Simulation summary

Compound	System	Functional	Remark	Result
Ge(110):F (1 F per top Ge)	etch step (*Ge)(*GeF)GeF2 + HF(g) → (*Ge)GeF3 + *GeHF (HF breaking the Ge-Ge chain bond; once the site has reacted with 1 F2), simulation cell of 1.36 nm²	r2SCAN+rVV10	-	newly formed Ge–F bond distance in the product state 1.73 Å; newly formed Ge–H bond distance in the product state 1.52 Å
O ingress at the Si-terminated (021) face of ZrSi2	axes labelled so that c < a < b, coverage 1.6 nm⁻² O, lowest-energy site on the surface to lowest-energy site ≤ 2.58 Å below it	rev-vdW-DF2	not checked against measurements; a lower route may have been missed	overall classical barrier height (ZPE excluded) 2.73 eV; shift in activation energy due to zero-point vibrations -0.02 eV; frequency prefactor evaluated at 300 °C 7e+12 s⁻¹
HCl-treated Si(110) (starting termination of one H per top Si, uptake of 0.8 HCl per nm²)	recoil ejection of H from the surface, T = 0 K, cell area A = 1.25 nm², outward recoil ⊥ surface, outermost H bound to 1 surface Si	r2SCAN molecular dynamics	this method missed its lab check on differences between elements' cohesive energies; from the kinematics of one elastic head-on hit from behind, so not a sputtering threshold	minimum incident He ion energy to reach the recoil threshold 5.86 eV; minimum incident Ne ion energy to reach the recoil threshold 20.8 eV; minimum incident Ar ion energy to reach the recoil threshold 39.2 eV; minimum incident Kr ion energy to reach the recoil threshold 80.2 eV; minimum incident Xe ion energy to reach the recoil threshold 125 eV; minimum incident electron energy to transfer the threshold recoil energy 1.73 keV
amorphous In-Ga-Zn-O (In:Ga:Zn = 1:3:2)	Zn atom (bonded to 4 O; 3.00 Å from the defect) at interstitial H (charge -1; as a hydroxyl; nearest metals Ga at 2.3 Å, Zn at 2.5 Å, Zn at 3.0 Å, In at 3.2 Å and Zn at 3.4 Å)	r²SCAN	such values missed their lab check; a learned potential made the glass; metals trap two of the electrons, and in HSE06 such forms are almost never as stable as charge +1	⁶⁷Zn quadrupolar coupling constant C_Q 21.1 MHz; asymmetry η_Q of the quadrupole coupling tensor 0.64
wurtzite aluminum nitride	Hf_Al–V_N, charge -1, spin 1/2, about C1 symmetry, nucleus: Al with 3 N at 1.93 to 1.95 Å, 2.83 Å from the atom with the most spin	HSE	-	²⁷Al nuclear quadrupole coupling constant (NQCC) -5.20 MHz; asymmetry of the EFG tensor 0.46; site spin magnetisation (Voronoi-cell integration) 0.164 electrons; site-projected net spin of s character (PAW sphere) 0.027 electrons; p-orbital spin population in the atom's PAW sphere 0.035 electrons; d-orbital spin population in the atom's PAW sphere 0.005 electrons
NH2-terminated α-cristobalite SiO2(101) at 4.9 NH2 nm⁻²	etch step (*O)2SiF2 + HF(g) + HF(g) → (*O)SiF3 + *OH + HF(g) (HF breaking the Si-O back bond, with a second HF as the proton's relay; once the site has reacted with 1 HF), simulation cell of 1.63 nm²	transition-state theory on r2SCAN+rVV10	this method missed its lab check on barriers; a higher saddle may lie on the way; the surface is metastable, as it has a lower form	log10 of the rate constant in s⁻¹ for passage from the adsorbed state through the TS at 25 °C -9.0; log10 of the rate constant in s⁻¹ for passage from the adsorbed state through the TS at 250 °C 0.1; log10 of the rate constant in s⁻¹ for passage from the adsorbed state through the TS at 600 °C 4.9
H loss from SiH4* to give SiH3* and H* on the Si-terminated (112) facet of tetragonal-phase MoSi2 already carrying 6.5 I adatoms per nm²	in-plane cell area 1.24 nm²	harmonic transition-state theory on rev-vdW-DF2	this method missed its lab check on clean surfaces' barriers; the layer has a lower arrangement that the search missed; the surface itself rearranges	log10(reaction probability per collision from the gas) at 300 °C, site blocking by the layer ignored -11.7
4H-silicon carbide	C_Si–Si_C, 4H polytype, charge +1, spin 1/2, on the hexagonal site of C and the quasi-cubic site of Si, about Cs symmetry, nucleus: C with 4 Si at 1.87 to 1.91 Å, 3.11 Å from the atom with the most spin, mean of 2 alike	HSE	-	isotropic ¹³C hyperfine coupling constant 18.7 MHz; ¹³C anisotropic hyperfine parameter b (A∥ = a + 2b) 12.5 MHz; site spin magnetisation (Voronoi-cell integration) 0.113 electrons; site-projected net spin of s character (PAW sphere) 0.005 electrons; p-orbital spin population in the atom's PAW sphere 0.068 electrons
Si3H8 adsorbed on Ru/Si-terminated CsCl-type RuSi(110) precovered with 2.1 tmm per nm²	0.97 nm² cell, tmm: trimethylenemethane	rev-vdW-DF2	an adsorbate has partly split; it may split as it lands	minimum adsorbate–surface Si–Ru distance 2.37 Å; minimum adsorbate–surface H–Ru distance 1.73 Å; maximum Si-H bond length within the adsorbate 1.69 Å; maximum Si-Si bond length within the adsorbate 2.83 Å
polar orthorhombic (Pca21) HfO2 with Mg on 6.25% of the cation sites and compensating vacancies on 3.12% of the O sites	(001) film at -2% biaxial strain, one quasi-random Hf30Mg2O62 cell, uniform polarization reversal with oxygen crossing the cation planes, through Pbcm	r2SCAN+rVV10	-	transition-state volume per cation 32.03 Å³; calculated bandgap (at the transition state) 3.72 eV
amorphous Si2N2O with 1.7 NH2, 3.4 OH and 3.4 NH per nm²	reaction NH2* + H2S → SH* + NH3 (surface group's replacement), 1.18 nm² cell	rev-vdW-DF2//r2SCAN+rVV10	not checked against measurements; one patch of a glass that a learned potential made	initial-state adsorption energy ΔE_ads (negative if energetically favourable) -0.41 eV
HfO2(-111) (monoclinic, fluorinated surface, 18.3 F/nm²)	reaction Hf* + DME(g) → Hf(DME)* (DME = 1,2-dimethoxyethane) at a top Hf atom (originally bonded to 6 F; already out on the surface, 6.3 Å from its lattice site), on a reconstructed surface, cell area 1.31 nm²	HSE06-D3(BJ)//r2SCAN+rVV10	not checked against measurements; includes a rearrangement of the surface; the surface has many rebuilt forms, and lower ones may exist; the surface is metastable, as it has a lower form	reaction energy for uptake of the ligand -2.35 eV
initially bare Pd(111), after adsorbing 1.3 O per nm²	reaction 1/2 O2(g) → O(surface), 0.79 nm² cell	rev-vdW-DF2//r2SCAN+rVV10	r2SCAN+rVV10 missed its lab check; its electronic state is in doubt; r2SCAN+rVV10's magnetism here may be an artefact	mean reaction energy between zero coverage and this coverage -1.40 eV
cubic rocksalt (B1) AlN with lithium and titanium substituting 8.33% and 16.7% of the cations, respectively	zero pressure, one Al36Ti8Li4N48 SQS	LDA	not checked against measurements	a-axis lattice parameter 4.056 Å
amorphous In-Ga-Zn oxide (In:Ga:Zn = 10:1:1)	O atom (bonded to 1 In, 1 Ga and 1 Zn; 2.99 Å from the defect) at interstitial H (charge -1; as H on metal; nearest metals In at 1.7 Å, Zn at 2.2 Å, Ga at 3.0 Å, In at 3.1 Å and In at 3.5 Å)	r²SCAN	not checked against measurements; a learned potential made the glass; usually not the lowest form at this charge; includes a lasting rearrangement of the glass; without the cell's charged background, about 0.2 eV higher per unit of positive charge; with the core hole its sign may differ	initial-state O 1s core-level shift (CLS) from the mean O binding energy in the defect-free film -0.32 eV; O 1s binding energy shift in the initial-state approximation, relative to the same atom without the defect 0.34 eV
perovskite BaTiO3 with 2 substitutional In_Ti and 1 V_O in 8 formula units	lowest-energy config. found, stress = 0, SG P1, pseudocubic a ≤ b ≤ c	GGA-PBEsol	not checked against measurements; the cell is polar, so this may be a frozen ferroelectric's response; includes local shifts around the defects	ionic contribution to the polarization based on formal charges 14.5 μC/cm²